Calculated properties

ωB97M-V/SMD//B3LYP-D4 with 12 explicit outer waters plus a DLPNO-CCSD(T) correction found without them run on dissociation step [Pt(OH)3(H2O)3]⁺ = [Pt(OH)4(H2O)2] + H⁺ (aqueous) (remark: the same calculation in ωB97M-V/SMD missed its lab check; the method's mean absolute error on like measurements is 1.9 log units) finished: acid dissociation constant (pKa) at 25 °C = 4.9